At the DFT (LDA) level, CsYS2O8 [P-3m1] (remark: doubtful) shows a hole effective mass (harmonic mean over directions) of 3.510 m_0.

At the MS0 level, ordered Hf₀.₂₅Ti₀.₇₅Se₂ [P1] shows a hole effective mass (harmonic mean over directions) of 0.361 m_0 and a ΔH_mix relative to HfSe₂ (P21/c) and TiSe₂ (P21/c) of 7.535 meV per atom.

At the MS2 level, SrMgSe₂ [R3m] shows a hole effective mass (harmonic mean over directions) of 0.419 m_0.

At the DFT (LDA) level, Si₂STeSe₂ [Cm] (remark: doubtful: it relaxed to a cell whose proportions differ from the given one's by over 8%) shows a hole effective mass (harmonic mean over directions) of 1.242 m_0 and a largest normal-mode wavenumber at the simulation cell's Brillouin-zone center of 531.6 1/cm.

At the SG4 level, RbKAuAs [P21/m] (remark: doubtful) shows a hole effective mass (harmonic mean over directions) of 1.544 m_0.

According to DFT-r2SCAN, Ca₂PtO₄ [Imma] has a hole effective mass (harmonic mean over directions) of 1.658 m_0.

At the DFT-PBEsol level, Cd₂Mg₂SeTe₃ [R3m] shows a hole effective mass (harmonic mean over directions) of 0.268 m_0, a polycrystalline shear modulus in the Voigt-Reuss-Hill approximation of 13.34 GPa, a VRH Young's modulus of 36.06 GPa, an elastic modulus C11 of 62.61 GPa and an elastic modulus C12 of 31.62 GPa.

According to MS-B86bl, LiYAuAl [F4̄3m] (remark: doubtful: the gap is so narrow that the bands may be inverted) has a hole effective mass (harmonic mean over directions) of 0.321 m_0.